Calculated properties

Within HSE12, MoN (P63/mmc) (+3% shear strain between [0001] and [11-20]) is found to have a density of states within about 0.2 eV of the Fermi energy of 0.249 states/eV per atom, an energy relative to the unstrained structure of 7.785 meV per atom and a shear stress τ of 8.428 GPa.